Calculated properties

orthorhombic Pb2CdSeTe2 (#44)
functional: GGA-PBEsol
density of electronic states g(E) within roughly 0.2 eV on either side of the Fermi level: 0.111 states/eV per atom

monoclinic AgAuS2 (#12), uniaxially strained by +2% along [100], zero transverse strain
functional: DFT-LDA
density of electronic states g(E) within roughly 0.2 eV on either side of the Fermi level: 0.165 states/eV per atom
mean Fermi velocity ⟨vF⟩: 4.685 10⁵ m/s
E_strained − E_unstrained: 1.433 meV/atom
tension-positive uniaxial stress: 1.212 GPa

hexagonal MgZn5 (#187)
functional: GGA-PBEsol
density of electronic states g(E) within roughly 0.2 eV on either side of the Fermi level: 0.253 states/eV per atom
isotropically averaged Drude plasma energy: 7.768 eV
bare in-plane plasma frequency ωp,ab: 7.825 eV
intraband plasma energy for polarisation parallel to the c axis: 7.653 eV
direction-averaged ρλ: 10.48 10⁻¹⁶ Ω m²
in-plane ρ0 × λ (⊥ c): 10.43 10⁻¹⁶ Ω m²

cubic MgNi3S4 (#215), with the lattice vectors of MnNi3S4
functional: HSE06 hybrid DFT
density of electronic states g(E) within roughly 0.2 eV on either side of the Fermi level: 0.548 states/eV per atom

Sr2PtZn (R3m)
functional: r²SCAN+SOC
density of electronic states g(E) within roughly 0.2 eV on either side of the Fermi level: 0.559 states/eV per atom
mean Fermi velocity ⟨vF⟩: 5.015 10⁵ m/s

tetragonal Y3Ir2Au (#123)
functional: r²SCAN+D3(BJ)-ATM
density of electronic states g(E) within roughly 0.2 eV on either side of the Fermi level: 0.484 states/eV per atom

hexagonal Sc2CSb (#194)
functional: rev-vdW-DF2
density of electronic states g(E) within roughly 0.2 eV on either side of the Fermi level: 0.293 states/eV per atom

La3As2Sb (P-3m1)
functional: HSEsol
density of electronic states g(E) within roughly 0.2 eV on either side of the Fermi level: 0.077 states/eV per atom
Hill shear modulus: 41.81 GPa
Young's modulus (Voigt–Reuss–Hill average): 104.2 GPa
C11: 119.4 GPa
C12: 35.02 GPa
C13: 49.78 GPa

orthorhombic WInO4 (#65), under biaxial strain of +2% in the (001) plane
functional: r2SCAN meta-GGA
density of electronic states g(E) within roughly 0.2 eV on either side of the Fermi level: 0.173 states/eV per atom
E_strained − E_unstrained: 9.237 meV/atom
mean in-plane stress (negative in compression): 6.147 GPa

BaZnSn (C2/m)
functional: GGA-PBEsol
density of electronic states g(E) within roughly 0.2 eV on either side of the Fermi level: 0.180 states/eV per atom
Hill shear modulus: 28.42 GPa
Young's modulus (Voigt–Reuss–Hill average): 68.23 GPa
isotropically averaged Drude plasma energy: 2.071 eV
direction-averaged ρλ: 71.54 10⁻¹⁶ Ω m²
Poisson's ratio (Voigt–Reuss–Hill average): 0.201

tetragonal CaGaSiN (#129)
functional: GGA-PBEsol
density of electronic states g(E) within roughly 0.2 eV on either side of the Fermi level: 0.181 states/eV per atom

tetragonal Hf5Ni3 (#123)
functional: SCAN
density of electronic states g(E) within roughly 0.2 eV on either side of the Fermi level: 0.801 states/eV per atom

rhombohedral Y2SbTe (#160)
functional: HSE06 hybrid DFT
density of electronic states g(E) within roughly 0.2 eV on either side of the Fermi level: 0.534 states/eV per atom
mean Fermi velocity ⟨vF⟩: 3.972 10⁵ m/s

MgZn4 (I4/m), on the lattice of MgAl4
functional: r²SCAN+D4
density of electronic states g(E) within roughly 0.2 eV on either side of the Fermi level: 0.335 states/eV per atom

orthorhombic Mg2AlSi (#38)
functional: HISS
density of electronic states g(E) within roughly 0.2 eV on either side of the Fermi level: 0.182 states/eV per atom
mean Fermi velocity ⟨vF⟩: 9.786 10⁵ m/s

2H-vanadium disulfide
functional: rVV10
density of electronic states g(E) within roughly 0.2 eV on either side of the Fermi level: 0.410 states/eV per atom
spin polarization near the Fermi level: -53.63 %
maximum local spin moment: 0.790 μ_B